Simulation summary

PuGa [I4/mmm] by SevenNet-0 (machine-learned potential) (remark: doubtful) => atomic volume 22.7 Å^3/atom
Mo4Rh8Co3Ru [Cm] by MACE-MPA-0 (machine-learned potential) => atomic volume 13.8 Å^3/atom
In6NPAs4 [Pm] by DFT (PBEsol) => atomic volume 25.2 Å^3/atom
CdZnTe2 [P3m1] by Stillinger-Weber (force field) => atomic volume 31.0 Å^3/atom
WMn2B4 [Immm] by r2SCAN meta-GGA (remark: doubtful) => atomic volume 8.5 Å^3/atom
Au2Mn [I4/mmm] by r2SCAN meta-GGA => atomic volume 16.7 Å^3/atom
CrFe2Pt [I-4m2] by SevenNet-l3i5 (machine-learned potential) => atomic volume 12.7 Å^3/atom
Hf2OsSi2 [C2/m] by PET-OMat-S (machine-learned potential) => atomic volume 16.7 Å^3/atom
MoAg7 [I4/mmm] by HISS (remark: not the ground state) => atomic volume 18.3 Å^3/atom
Pb4Sn2S3Se3 [Cm] by MACE-MPA-0 (machine-learned potential) => atomic volume 28.3 Å^3/atom
Sc2Pd2Pb [P4/mbm], +1.5% (110) biaxial strain by HSE06 hybrid DFT => atomic volume 19.8 Å^3/atom
Sr2CoN2O8 [C2/m] by PET-OMat-S (machine-learned potential) => atomic volume 13.4 Å^3/atom